Computed values

Crystal & Symmetry & Case & Functional & Result \\
\hline
Na2TiTaAl4 & #123 & face: (0 0 1) & DFT (r2SCAN) & weighted surface energy of the Wulff shape 0.76 J m⁻²; percentage of total facet area from the dominant form in the equilibrium morphology 44 %; particle flatness (Wulff model) 2.1; elongation of the equilibrium crystal shape 1; equilibrium crystal shape (ECS) sphericity Ψ 0.85; formation energy of a 5-nanometer particle 0.066 eV atom⁻¹ \\
CoBO3 & R-3c & - & r²SCAN+U & weighted surface energy of the Wulff shape 1.39 J m⁻²; percentage of total facet area from the dominant form in the equilibrium morphology 87 %; particle flatness (Wulff model) 1.49; elongation of the equilibrium crystal shape 1; equilibrium crystal shape (ECS) sphericity Ψ 0.83; formation energy of a 5-nanometer particle -1.785 eV atom⁻¹ \\
KYTiSnO6 & P21/c & - & r²SCAN+rVV10 & weighted surface energy of the Wulff shape 0.66 J m⁻²; percentage of total facet area from the dominant form in the equilibrium morphology 68 %; particle flatness (Wulff model) 3.66; elongation of the equilibrium crystal shape 1.11; equilibrium crystal shape (ECS) sphericity Ψ 0.67; formation energy of a 5-nanometer particle -2.838 eV atom⁻¹ \\
KTa3Si6N12 & #189 & - & DFT (r2SCAN) & weighted surface energy of the Wulff shape 0.81 J m⁻²; percentage of total facet area from the dominant form in the equilibrium morphology 71 %; particle flatness (Wulff model) 4.48; elongation of the equilibrium crystal shape 1; equilibrium crystal shape (ECS) sphericity Ψ 0.63; formation energy of a 5-nanometer particle -1.101 eV atom⁻¹ \\
ZnAu2SnTe4 & #121 & face: (0 0 1) & r²SCAN+rVV10 & weighted surface energy of the Wulff shape 0.29 J m⁻²; percentage of total facet area from the dominant form in the equilibrium morphology 38 %; particle flatness (Wulff model) 1.55; elongation of the equilibrium crystal shape 1; equilibrium crystal shape (ECS) sphericity Ψ 0.90; formation energy of a 5-nanometer particle -0.077 eV atom⁻¹ \\
In3O4 & #227 & - & DFT-PBEsol & weighted surface energy of the Wulff shape 0.50 J m⁻²; particle flatness (Wulff model) 1; elongation of the equilibrium crystal shape 1; formation energy of a 5-nanometer particle -1.425 eV atom⁻¹ \\
U3Cu3Sn4 & I-43d & face: (1 0 0) & DFT (r2SCAN) & weighted surface energy of the Wulff shape 1.23 J m⁻²; particle flatness (Wulff model) 1; elongation of the equilibrium crystal shape 1; equilibrium crystal shape (ECS) sphericity Ψ 0.99; formation energy of a 5-nanometer particle -0.044 eV atom⁻¹; relative area of the {100} form in the equilibrium morphology 4 % \\
La2Zr4Ti2N9 & #12 & - & DFT-PBEsol & weighted surface energy of the Wulff shape 1.10 J m⁻²; percentage of total facet area from the dominant form in the equilibrium morphology 53 %; particle flatness (Wulff model) 1.18; elongation of the equilibrium crystal shape 1.08; equilibrium crystal shape (ECS) sphericity Ψ 0.86; formation energy of a 5-nanometer particle -1.536 eV atom⁻¹ \\